First-principles data

* Ge-substituted cubic BN (F-43m) ([Ge] = 2.7×10²¹ cm⁻³, 3.12% of N sites), periodic array of neutral dopants, at the undoped r2SCAN lattice, site symmetry 3m, no spin-orbit coupling: HSE06 on r2SCAN geometries (remark: not checked against measurements; another form is close in energy, and other methods may prefer it) fraction of the conduction band edge state on germanium 4.1 %, conduction band edge spin splitting (minority minus majority) 0.031 eV